MgCd2SSe2 [Cm], Te substituting for Se (site 4 of 4), 1 in 12 by r2SCAN+D4 (remark: doubtful: it includes the strain energy of another functional's geometry) => energy of substitution 0.75 eV
Ge3 Si1 [P3m1], Bi atom occupying a Si lattice site (Bi(Si)) (site 1 of 4), on 1 of 12 sublattice sites by r2SCAN => energy of substitution 1.32 eV
Cu3Au-type Ni3Sn, Zr atom occupying a Ni lattice site (Zr(Ni)), on 1 of 24 sublattice sites by PBEsol => energy of substitution 0.27 eV
Cu2Al2Se3Te [C2], Br substituting for Se (site 2 of 2), 1 in 12 by rev-vdW-DF2 (remark: doubtful: it includes the strain energy of another functional's geometry) => energy of substitution 1.41 eV
L12 Ag3In, Ni atom occupying an Ag lattice site (Ni(Ag)), on 1 of 24 sublattice sites by HSE06 => energy of substitution 0.40 eV
Sn2GeSi11 [Cm], Pb substituting for Sn (site 1 of 2), 1 in 6 by r2SCAN => energy of substitution 0.73 eV
Mg1 Ni1 Sc1 [P31m], Cu atom occupying a Ni lattice site (Cu(Ni)) (9-fold site), on 1 of 9 sublattice sites by r2SCAN => energy of substitution 0.23 eV
SrGe2P2 [R-3m], Si substituting for P, 1 in 14 by rVV10 => energy of substitution 1.11 eV